{"formula": "thermal ALD of iridium films on Ir(111) from IrCl(CO)3, with SiH(CH3)3 as the second reactant", "case": "doses: 10 Pa for 2 s then 100 Pa for 10 s, with 5 s purges", "xc": "a mean-field microkinetic model on RPBE//rev-vdW-DF2 (worse than guessing on published processes)", "remark": "this model missed its lab check; the model has no sink for the precursor's carbon, so any that stays limits growth; no growth of Ir, with solid C favoured; that may be false, as this functional puts deposition too far uphill", "net areal density of Ir atoms added per cycle at 100 °C [atoms/nm²]": 0.00, "net areal density of Ir atoms added per cycle at 300 °C [atoms/nm²]": 0.00, "net areal density of Ir atoms added per cycle at 400 °C [atoms/nm²]": 0.00}